DFT results

The (11-20) surface of InGaBAs3 (P3m1) (7.9 Å film) was studied in LDA, where its theoretical bandgap energy equals 0.7 eV.
The neutral V_Co defect in MnCo2Ge (Fm-3m) (32-atom cell, μi = μi(pure element)) was studied in PET-OMat-S (machine-learned potential), where its formation energy E_f equals 0.8 eV.